We ran r²SCAN on Bi2 Ca1 Zr1 in #166 (uniaxially strained by -1.2% along [1-100]) and found that its lattice parameter c is 22.50 Å, its mass density is 7.629 g/cm3, its nearest-neighbor distance averaged over all atoms is 3.057 Å, its minimum first-shell distance around Bi is 3.009 Å, its maximum distance from Bi to its first-shell neighbors is 3.204 Å and its strain averaged over the two transverse directions is 0.372 %.
We ran DFT-LDA on Mo1 S5 Se1 Sn1 Ti1 in #8 (remark: doubtful: it includes the strain energy of another functional's geometry) and found that its formation energy from the elements is -0.8 eV/atom.
We ran r²SCAN on Cu3 P1 Se4 in #121 (remark: without LO-TO splitting) and found that its highest-frequency Γ mode without LO–TO splitting is 354 cm-1.
When Nb5 W1 in #12 is calculated with GGA-PBEsol (remark: without LO-TO splitting), the highest-frequency Γ mode without LO–TO splitting is 225 cm-1.
When At3 Sc1 in #63 is calculated with rVV10, the volume is 40 A^3/atom.
When Ge5 Sn1 in #44 ((010) in-plane biaxial strain of +4.5%) is calculated with PET-MAD-S 1.6 (machine-learned potential), the lowest zone-center optical phonon frequency (negative if imaginary) is 73.63 cm-1.
When O4 Pb2 Sn1 in #1 ((001) in-plane biaxial strain of +4.5%) is calculated with r2SCAN+rVV10, the energy relative to the unstrained structure is 23.68 meV/atom and the average of the two in-plane principal stresses (tension taken as positive) is 4.635 GPa.
When Cd1 Pb1 Se1 Sn2 Te3 in #47 is calculated with r²SCAN, the formation energy from the elements is -0.4 eV/atom.
We ran GGA-PBEsol on Ga2 Se3 in #44 (fixed Ga2S3 cell) and found that its calculated lowest direct band-gap energy E_dir is 0.713 eV. When unstrained Ga2 Se3 (α, sphalerite, F-43m) is measured, the smallest direct gap is 2.1 eV.
When Br2 Cs1 Tl1 in #166 is calculated with DD-RSH-CAM, the calculated band gap E_g is 5.3 eV.
When Li1 Na1 O4 Te1 in #82 (uniaxially strained by +0.8% along [110]) is calculated with GW (G₀W₀@HSE06), the calculated lowest direct band-gap energy E_dir is 7.119 eV.
We ran r²SCAN on O6 Se1 Sr2 Zn1 in #225 and found that its formation energy from the elements is -2.0 eV/atom.